Within rev-vdW-DF2, NH adsorbed on bare TiN(100) (coverage 0.86 per nm², intact) (remark: the program warned about an electronic state; a bond of the surface opens) is found to have a shortest bond from adsorbate N to surface Ti of 1.72 Å.
SiH2(NMe2)2 adsorbed on bare C54-TiSi2(001) (coverage 0.64 per nm², intact) was studied in rev-vdW-DF2 (remark: the thin slab distorts; the surface is metastable, as it has a lower form), where its shortest bond from adsorbate N to surface Ti equals 2.19 Å.